In0.25Ga0.75N(0001) surface with spectator H adatoms away from the reaction site, reaction NH2* + H* → NH3(g) (recombinative desorption) at two neighbouring top atoms (Ga-NH2 and Ga-H), 0.75 ML H coverage, 1.11 nm² surface cell | transition-state theory on HSE06-D3(BJ)//r2SCAN+rVV10 (remark: r2SCAN+rVV10 missed its lab check on barriers; one random arrangement of the alloy; the products lie above the transition state) | log₁₀ of the first-order rate constant for barrier crossing at 700 °C, in s⁻¹ 5.8 | log₁₀ of the first-order rate constant for barrier crossing at 900 °C, in s⁻¹ 7.0 | log₁₀ of the first-order rate constant for barrier crossing at 1100 °C, in s⁻¹ 7.9
a-InGaZnO4 at a low density of 5.24 g/cm³, O atom (bonded to 3 In; to 4 In without the defect; 3.01 Å from the defect) at an O vacancy holding one H (charge -1; as H on metal; the missing O was bonded to 2 In and 1 Ga; nearest metals Ga at 1.8 Å, In at 2.2 Å, In at 2.5 Å, Ga at 3.2 Å and In at 3.5 Å) | r²SCAN (remark: not checked against measurements; a learned potential made the glass; metals trap two of the electrons, and in HSE06 such forms are almost never as stable as charge +1; includes a lasting rearrangement of the glass; without the cell's charged background, about 0.2 eV higher per unit of positive charge; with the core hole its sign may differ) | initial-state O 1s core-level shift (CLS) from the mean O binding energy in the defect-free film -0.61 eV | initial-state contribution to the O 1s binding energy shift, referenced to the same atom with no defect present -0.61 eV
cubic germanium (space group Fd-3m), Cu interstitial at the (111) coherent twin boundary, net charge +1 e | r2SCAN (VASP) (remark: not checked against measurements) | E_seg at the most favorable fault site, negative for attraction to the fault -0.072 eV
NiAl (CsCl prototype), Σ5 (310)[001] symmetric tilt GB, S on Ni site, 1 solute atom per 0.78 nm² | GGA-PBEsol (remark: not checked against measurements) | Rice-Wang change in work of separation per solute atom, solute at its most stable site on either fracture surface (negative if embrittling) -2.50 eV
cubic carbon (space group Fd-3m), O–N defect pair (O_C–N_C), lowest-energy configuration for each charge state | DD-r2SCAN | V_rel (q = -1, E_F = VBM) 4.4 Å^3 | V_rel (q = -1, E_F = CBM) 3.5 Å^3 | minimum dE_f/dε over defect orientations for biaxial tensile strain in the (001) plane, q = -1, E_F at the VBM -320 meV/% | (dE_f/dε_∥)_max over orientations, (001) biaxial strain, tension positive, q = -1, E_F = E_VBM -47 meV/% | strain sensitivity of the defect formation energy under [110] uniaxial tensile stress, signed minimum over orientations (q = -1, Fermi level at VBM) -164 meV/% | max. dE_f/dε over orientations (uniaxial stress ∥ [110], tensile ε > 0, q = -1, E_F = E_VBM) 118 meV/%
the aqueous cleavage of the Ge-Ge bond of GeHF2-GeH3 (a cluster model of germanium) by HF, 3 further explicit waters, etchant at 1 mol/L, associative path | LC-ωPBE-D3(BJ)/SMD//B3LYP-D4 (remark: this method missed its lab check; the vibrations don't confirm a saddle; ωB97M-V's barriers for Ge and SiGe are far above those from measured etch rates) | Δ‡G at 25 °C (greatest increase from the reactants or any preceding local minimum) 176.5 kJ/mol | common logarithm of the transition-state theory (TST) rate per bond per second in 1 molar etchant at 25 °C -18.1
tetragonal (P42/nmc) ZrO2 doped with 12.5 at.% Ce (cation basis), fully relaxed, single Zr28Ce4O64 SQS | DFT-LDA (remark: the same calculation in r2SCAN+rVV10 missed its lab check) | total energy relative to the ferroelectric orthorhombic phase (Pca21) -16.1 meV per formula unit
gaseous triisopropylaluminium (Al(iPr)3), C atom (bonded to 3 H and C; one of 6 alike), free molecule | RPBE ΔSCF on r2SCAN+rVV10 geometries (remark: its lab check passed, but lacked some of these elements) | C 1s photoelectron peak position on a vacuum-referenced binding-energy scale calibrated with one experimental line 290.14 eV | C 1s chemical shift referenced to the carbon atom bonded to 4 H in the free CH4 molecule -0.70 eV
polar orthorhombic (Pca2_1) Hf0.5Zr0.5O2, Y on 6.25% of cation sites, compensating O vacancies on 1.56% of O sites, uncompensated O vacancies on 3.12% of O sites, unstressed, one Hf15Zr15Y2O61 SQS, uniform polarization inversion, SA-type oxygen displacement across the cation planes, Pbcm structure on the path | DFT-LDA (remark: the same calculation in r2SCAN+rVV10 missed its lab check; real films switch at far lower fields) | E_c,int from the path's maximum slope, forward direction 15.2 MV/cm | homogeneous-switching coercive field from the path's steepest slope, backward 14.2 MV/cm
the reaction SiFI3* → SiFI2* + I* on Si-terminated tetragonal WSi2(112) | optB88-vdW//rev-vdW-DF2 (remark: the same calculation in rev-vdW-DF2 missed its lab check; the saddle is mainly another motion than the bond's breaking) | forward activation barrier from the adsorbed reactant 0.24 eV | E_TS − E(gas-phase reactant) -0.62 eV
substitutional defect (CO)_S in an unsupported 2H-MoS2 monolayer | HSE (remark: such sites, shapes and spins missed their lab check) | total spin magnetization for charge state +1 1 μB | total spin magnetization for charge state 0 2 μB | total spin magnetization for charge state -1 1 μB | total spin magnetization for charge state -2 0.0 μB
dissociation of adsorbed CH3CHCH3 into adsorbed CH3CHCH2 and an adsorbed H atom on Al-terminated γ-TiAl(110) | rev-vdW-DF2 (remark: not checked against measurements) | Δ_rE for separately adsorbed species 0.02 eV